| Crystal | System | Theory | Remark | Result |
|---|---|---|---|---|
| Rb2SnCl6 (110) covered by AlAs (110) | - | r2SCAN+rVV10 with HSE06 band edges | - | valence offset (film less substrate) 2.65 eV; conduction offset (film less substrate) 0.86 eV |
| Pcca BiGaO3(001) on P3121 GeO2(10-10) | - | r2SCAN+rVV10 | - | shortest distance across 1.74 Å |
| C substituting for Si at the TiN(001)/Si(001) interface | incorporated dose: 1.35x10^14 at/cm2 | HSE | an idealized interface; the same calculation in r2SCAN failed its lab check | electron barrier 0.50 eV; hole barrier 0.65 eV |
| AlInP2 (112) [zincblende (110)] covered by C-type Pr2O3 (110) | - | r2SCAN+rVV10 with HSE06 band edges | 4f levels left out | valence offset (film less substrate) -2.31 eV; conduction offset (film less substrate) 0.54 eV |
| Nb2C (011)/CdGeAs2 (100) | - | r2SCAN+rVV10 | - | shortest distance across 2.50 Å; interface dipole -0.29 eV |
| Cu as an interstitial at the interface of Ge on Si(001) | 1.69×10¹⁴ per cm² | r²SCAN | another sort of site lies lower | segregation energy (from the interior of Si) 0.03 eV; segregation energy (from the interior of Ge) -0.54 eV; partition energy (inside Ge less inside Si) 0.58 eV |
| SrMoO4 (001) covered by CuZn (110) | - | r2SCAN+rVV10 | this method failed a lab check: a work of adhesion's change between two substrates | work of separation 0.53 J/m²; work of adhesion (at most twice the metal's surface energy) 0.53 J/m²; contact angle 132 degrees |
| a-Hf0.9Al0.1O1.95 deposited on WSe2 monolayer | - | r2SCAN with hybrid band edges | a learned potential made the glass; this method failed its lab check | electron barrier 1.352 eV; hole barrier 2.952 eV |